Simulation summary

We ran PBEsol on a neutral missing germanium atom (site 4 of 12) in SnGe6Si (#8) (32-atom simulation cell) and found that its DOS near EF (about ±0.4 eV) is 0.181 states/eV per atom.
We ran r²SCAN+SOC on a substitutional boron impurity at the carbon site (next to 2 Ti and 4 Zr) in ZrTi2C3 (#139) (1 of 15 replaced) and found that its DOS near EF (about ±0.4 eV) is 0.157 states/eV per atom.
We ran LDA on RuPt2CuAl2 (P-4m2) and found that its DOS near EF (about ±0.4 eV) is 0.717 states/eV per atom.
We ran r²SCAN+rVV10 on a substitutional lithium impurity at the palladium site in Pd3Au3Ga2 (#189) (1 of 9 replaced) and found that its DOS near EF (about ±0.4 eV) is 0.351 states/eV per atom.
We ran r2SCAN on a substitutional copper impurity at the ruthenium site in YRu2Ga2B (#123) (1 of 8 replaced) and found that its DOS near EF (about ±0.4 eV) is 0.382 states/eV per atom.
When UNi2P2 (#139) is calculated with rev-vdW-DF2+SOC, the DOS near EF (about ±0.4 eV) is 1.319 states/eV per atom, the maximum atom-resolved spin moment is 1.178 μ_B and the maximum absolute site-resolved orbital moment m_orb is 1.377 μ_B.
When Cd substituting for Zn in Mg6IrZn (I4/mmm) (1 in 9) is calculated with HSE06, the DOS near EF (about ±0.4 eV) is 0.256 states/eV per atom.
We ran PBEsol on a substitutional hafnium impurity at the lanthanum site in rhombohedral LaCuO3 (1 of 8 replaced) and found that its DOS near EF (about ±0.4 eV) is 0.299 states/eV per atom.